tetragonal ordered Cu2Cd0.5Zn0.5SnS4 [P-42m] / GW (G0W0@r2SCAN) / calculated E_gap: 0.92 eV